## interstitial H near the interface of Al2O3 on As-terminated In0.5Ga0.5As(001), As-terminated lower (001) surface of In$_{0.5}$Ga$_{0.5}$As adjoining Al$_2$O$_3$ (interface 2), 1.3 Å into In$_{0.5}$Ga$_{0.5}$As, attached to 1 As when the charge is +1 and 1 As when it is -1
HISS results
remark: one site in one model; not converged with the cell's size; the same calculation in HSE06 missed its lab check
trap energy E$_T$ − E$_V$ for the +1/-1 transition, with respect to the In$_{0.5}$Ga$_{0.5}$As valence band: 0.84 eV